Computed values

Compound & Space group & Functional & Shear modulus [GPa] & E [GPa] \\
\hline
ZrIrSi & Pnma & DFT (PBE) & 111 & 282 \\
LiAl(CO3)2 & C2/c & r²SCAN+rVV10 & 54 & 134 \\
filled skutterudite ThFe$_4$P$_{12}$ & - & r2SCAN meta-GGA & 150.6 & 349 \\
Ruddlesden–Popper Sr$_3$V$_2$O$_7$ & I4/mmm, #139 & r2SCAN meta-GGA & 87 & 221 \\